Task: estimate the B3LYP-D4/C-PCM with no outer waters result for aqueous [Zn(C7H5O2)(H2O)5]⁺ (octahedral, singlet, ligand bound by 1 carboxyl O; ligand, in any protonation state: benzoate).
Answer: Zn-O(carboxy) bond length 2.044 Å, shortest Zn–O(water) distance 2.117 Å and greatest zinc–oxygen bond length to an aqua ligand 2.164 Å

Q: What does transition-state theory on r2SCAN+rVV10 give for one HF molecule in amorphous SiOCN (hydrogen content 11 at.%, cell composition Si$_{40}$O$_{40}$N$_{18}$C$_{10}$H$_{14}$) (at the limiting aperture of a single model cell, centered 2.55 Å from the closest atom of the undeformed glass, with a nearest contact of 2.33 Å from diffusant H to network O) (remark: not checked against measurements; the glass is a bond-switching model; for the intact gas, which may also react with the glass; uncertain by an order of magnitude or more; a real film may be far more permeable)?
A: The log₁₀[P/(mol m⁻¹ s⁻¹ Pa⁻¹)] (that cell, dilute gas, 200 °C) is -9.7 and the log₁₀[P/(mol m⁻¹ s⁻¹ Pa⁻¹)] (that cell, dilute gas, 400 °C) is -10.7.